At the r2SCAN+rVV10 with HSE06 band edges level, Se-site Cl in BiIn2Se4 (No. 126) (growth conditions giving the lowest defect formation energy) (remark: further charges may be stable) shows a formation energy for E_F in the middle of the band gap of 0.63 eV.